Simulation summary

compound, system, method, remark, Bader charge on the reacting N atom in the transition state [e], Bader charge on the reacting Ru atom in the transition state [e], Bader charge on the reacting C atom in the transition state [e]
amorphous Si3N4 with 4.3 NH2 and 4.3 NH per 100 Å² of surface, "reaction Ru(tmm)(CO)3 → Ru(tmm)(CO)2* + CO (Ru(tmm)(CO)3 = tricarbonyl(trimethylenemethane)ruthenium) at a full inhibitor layer of butyltrihydroxysilane (bound by Si(nBu)(OH)3 + NH2* → SiC4H11O3* + NH3; 3.4 per nm²), less one molecule per cell,, cell footprint 1.16 nm²", r2SCAN+rVV10, one patch of a glass that a learned potential made; the reference layer relaxed to a lower form; the slab has a lower form, -1.58, 0.85, 1.14